| compound | symmetry | functional | volume per atom [Å^3/atom] |
|---|---|---|---|
| monoclinic RuAl4 | #8 | r2SCAN | 14.9 |
| orthorhombic BaCaCd2F8 | #47 | r2SCAN | 14.7 |
| rhombohedral La2SnTe | #166 | r2SCAN+rVV10 | 35.0 |
| Cs2NaNpF6 | Fm-3m | r2SCAN | 19.6 |
| monoclinic K3BiHg2O6 | #12 | r2SCAN | 16.6 |
| monoclinic Ba8Rh2N | #12 | r2SCAN+rVV10 | 41.4 |
| FeV2O6 | P42nm | r2SCAN+U | 9.9 |
| Ba8ZnGe2 | C2/m | r2SCAN | 43.2 |